First-principles data

RbEuPO4 (Pnma)
functional: r2SCAN
rigidity modulus: 25.7 GPa
E: 67.8 GPa
negative ratio of transverse to axial strain: 0.32
theoretical density: 5.37 g/cm³
K: 62.2 GPa
universal anisotropy index A^U: 1.1

Sc₅Mg₂RhPt₂ (P4/mbm)
functional: r2SCAN
rigidity modulus: 26.8 GPa
E: 73.4 GPa
negative ratio of transverse to axial strain: 0.37
theoretical density: 6.16 g/cm³
K: 92.3 GPa
universal anisotropy index A^U: 0.66